When an O atom (bonded to 2 In, 1 Ga and 1 Zn; 3.95 Å from the defect) at an O vacancy holding two H (charge 0; as two H on metals; the missing O was bonded to 3 Zn; nearest metals Zn at 1.6 Å, Zn at 2.1 Å, Zn at 2.3 Å, Zn at 3.1 Å and In at 3.7 Å) in a-InGaZnO4 (cooling rate 270 K/ps) is calculated with r2SCAN (remark: not checked against measurements; a learned potential made the glass; with the core hole its sign may differ), the initial-state O 1s binding energy relative to the average for oxygen in the defect-free film is 0.40 eV and the initial-state O 1s core-level binding energy shift relative to the same atom in the defect-free structure is 0.05 eV.